{"compound": "BaClF₅", "space_group": "I4/mcm", "method": "DFT-r2SCAN", "bulk modulus [GPa]": 41}